Density, by material and method

NaAl(AsO4)F (C2/c)
- calculated, HSE06: 3.857 g/cm³
- calculated, r²SCAN: 3.91 g/cm³
- calculated, r²SCAN+rVV10: 3.95 g/cm³
- experiment: 3.9 g/cm³ (durangite, single crystal, approximate, from specific gravity)
- experiment: 3.92 g/cm³ (durangite, monoclinic, calculated from X-ray cell)
- experiment: 3.915 g/cm³ (durangite, monoclinic, calculated from X-ray cell)

VO(OH)2 (C2/c)
- calculated, r²SCAN+U: 3.29 g/cm³
- calculated, r²SCAN+rVV10: 3.36 g/cm³
- calculated, r²SCAN: 3.3 g/cm³
- experiment: 3.24 g/cm³ (duttonite)

tetragonal CaC2
- calculated, B3LYP: 2.15 g/cm³
- calculated, r²SCAN: 2.216 g/cm³
- calculated, GGA-PBE: 2.194 g/cm³
- experiment: 2.22 g/cm³ (C11 tetragonal)
- experiment: 2.2 g/cm³ (298 K)

orthorhombic perovskite NaTaO3 (Pnma)
- calculated, PBE0: 7.12 g/cm³
- calculated, r²SCAN: 7.15 g/cm³
- calculated, GGA-PBEsol: 7.1 g/cm³
- experiment: 7.127 g/cm³ (single crystal)
- experiment: 7.119 g/cm³ (perovskite type, X-ray cell volume)

hcp Ru (P63/mmc)
- calculated, r²SCAN: 12.39 g/cm³
- calculated, GGA-PBE: 12.2 g/cm³
- calculated, GGA-PBEsol: 12.61 g/cm³
- experiment: 12.2 g/cm³ (hcp, 293 K)
- experiment: 12.45 g/cm³ (wrought metal)
- experiment: 12370 kg/m³, or 12.37 g/cm³ (293 K)

α-Tb
- calculated, GGA-PBEsol: 9.082 g/cm³
- calculated, r²SCAN: 8.08 g/cm³
- experiment: 8.27 g/cm³ (hcp)
- experiment: 8.234 g/cm³ (α, hcp, 298 K)
- experiment: 8.23 g/cm³ (hexagonal, 298 K)

CaBe13 (Fm-3c)
- calculated, r²SCAN: 1.94 g/cm³
- calculated, r²SCAN+rVV10: 1.95 g/cm³
- experiment: 1.904 g/cm³ (X-ray density)

SbPO4 (P21/m)
- calculated, r²SCAN: 4.29 g/cm³
- calculated, r²SCAN+D3(BJ): 4.484 g/cm³
- calculated, GGA-PBE: 4.01 g/cm³
- experiment: 4.45 g/cm³ (X-ray density)

cotunnite-type SrH2 (Pnma)
- calculated, GGA-PBE: 3.32 g/cm³
- calculated, HSE06: 3.35 g/cm³
- calculated, r²SCAN: 3.34 g/cm³
- experiment: 3.27 g/cm³ (distorted PbCl2 type)
- experiment: 3.269 g/cm³ (orthorhombic)
- experiment: 3.26 g/cm³ (orthorhombic)

Co2Mn3O8 (Pmn21)
- calculated, r²SCAN+U: 5.18 g/cm³
- calculated, HSE06: 5.22 g/cm³
- calculated, r²SCAN: 5.29 g/cm³
- experiment: 5.13 g/cm³ (orthorhombic)

Ba2ZnS3 (Pnma)
- calculated, HSE06: 4.49 g/cm³
- calculated, GGA-PBE: 4.389 g/cm³
- calculated, r²SCAN: 4.49 g/cm³
- experiment: 4.52 g/cm³ (orthorhombic, calculated from lattice parameters)
- experiment: 4.5 g/cm³ (orthorhombic, experimental)

RbHSeO4 (P1)
- calculated, r²SCAN: 3.39 g/cm³
- experiment: 3.38 g/cm³ (III, triclinic, 298 K, X-ray)